Calculated properties

Si(111), with one H on each top Si atom, ordered monolayer of the alkene C14H28 (Si-H* + R-CH=CH2 → Si-CH2CH2R*, R = dodecyl), 3.13 molecules per nm², 2 per cell; rev-vdW-DF2 (remark: this kind of calculation missed its lab check; such tilts were far too large); average inclination of the tails to the substrate normal: 57.5 degrees
pristine (001) facet of monoclinic-phase WO₃, ordered monolayer of the phosphonic acid C8H19O3P (R-PO(OH)2 → RPO3H* + H*, R = octyl, H* on a surface anion), packing density 3.69 molecules/nm², 2 per supercell; rev-vdW-DF2 (remark: this kind of calculation missed its lab check; such tilts were far too large; protons moved, so the layer isn't quite the equation's product); average inclination of the tails to the substrate normal: 49.5 degrees